Within DFT-HSE06, the Fe5Ge (11-20) surface (P-3m1, trigonal) (4.0 Å film) is found to have a workfunction of 4.47 eV. A thin (010)-oriented layer of Hf2ZrIn3 (about 13 Å thick ({110} on the underlying tetragonal axes)) was studied in rMS-RPBEl, where its workfunction equals 3.78 eV. A sheet of NbMo4SSe9 (Cm) (1 layer) was studied in HSE06+D3(BJ) (remark: doubtful), where its workfunction equals 5.74 eV. Within DFT-PBEsol, a (11-20) film of HfAgZn (about 9 Å thick, with Au for the outermost Ag) is found to have a workfunction of 4.69 eV.